DFT results

Calculations on substitutional Ta on the Ga site in zinc-blende GaP (charge 0, spin 1, about Td symmetry, nucleus: Ta with 4 P at 2.42 to 2.43 Å, part of the defect and with the most spin) with PBEsol on HSE06 geometries (remark: transition-metal guests' couplings missed their lab check; much of the isotropic part may be the PAW potential's error; the PAW potential made test molecules' isotropic parts too large; the orbital term is left out, and may be large; the isotropic part lacks core polarization) yield an isotropic hyperfine coupling constant of ¹⁸¹Ta of -77.6 MHz.
Calculations on a N–Ta defect pair (N_{O}–Ta_{Hf}) in monoclinic HfO₂ (space group P2₁/c, monoclinic) (charge -1, spin 1/2, on the O site with 4 Hf at a mean 2.20 Å, about C1 symmetry, nucleus: Ta with 6 O at 2.05 to 2.24 Å and 1 N at 2.12 Å, part of the defect and with the most spin) with HSE06 hybrid DFT (remark: transition-metal guests' couplings missed their lab check; much of the isotropic part may be the PAW potential's error; the PAW potential made test molecules' isotropic parts too large; the orbital term is left out, and may be large; the isotropic part lacks core polarization; in a test radical the isotropic part was over 25% off the all-electron value) yield an isotropic hyperfine coupling constant of ¹⁸¹Ta of -448 MHz.
With DD-PBE0 on HSE06 geometries, we obtain for substitutional Ta on the Ga site in cubic GaAs (charge 0, spin 1, about Td symmetry, nucleus: Ta with 4 As at 2.52 Å, part of the defect and with the most spin) (remark: transition-metal guests' couplings missed their lab check; much of the isotropic part may be the PAW potential's error; the PAW potential made test molecules' isotropic parts too large; the orbital term is left out, and may be large; the isotropic part lacks core polarization) an isotropic hyperfine coupling constant of ¹⁸¹Ta of -160 MHz.
With PBEsol on HSE06 geometries, we obtain for a C–Ta defect pair (C_{O}–Ta_{Zr}) in m-ZrO₂ (charge 0, spin 1/2, on the O site with 4 Zr at a mean 2.21 Å, about C1 symmetry, nucleus: Ta with 6 O at 1.95 to 2.28 Å and 1 C at 2.04 Å, part of the defect, 2.04 Å from the atom with the most spin) (remark: transition-metal guests' couplings missed their lab check; this charge is never the stable one; the PAW potential made test molecules' isotropic parts too large; the isotropic part lacks core polarization) an isotropic hyperfine coupling constant of ¹⁸¹Ta of -56.8 MHz.